DFT results

SiMe3(NMe2) adsorbed on amorphous SiO2 with 2.1 OSiMe3 and 2.1 OH per nm² (coverage 0.69 per nm², intact) was studied in r²SCAN+rVV10 (remark: one small patch, and a learned potential made the glass; the surface is metastable, as it has a lower form), where its d_min(H···N) for O-H···N hydrogen bonds donated by the surface equals 1.69 Å, its largest Δd(Si-N) on adsorption equals 0.037 Å, its largest Δd(C-N) on adsorption equals 0.026 Å and its largest Δd(C-H) on adsorption equals -0.010 Å.